First-principles data

When CsRbHfCl6 (F-43m) is calculated with AM05 (remark: doubtful: it includes the strain energy of another functional's geometry), the enthalpy of mixing ΔH_mix from the R3̄ end members Rb₂HfCl₆ and Cs₂HfCl₆ is 1.416 meV/atom.